Simulation summary

ZrWSi, (001) slab, slab thickness of about 8 Å, indexed in the ordered cell, Zr atoms nearest the surface replaced with Hf; DFT (PBEsol); density of states within about 0.2 eV of the Fermi level: 0.638 states/eV per atom